Simulation summary

According to r2SCAN, L12 Mn3Ge (space group Pm-3m) has a Mn-projected mean phonon frequency of 192 cm⁻¹ and a Ge-projected mean phonon frequency of 161 cm⁻¹.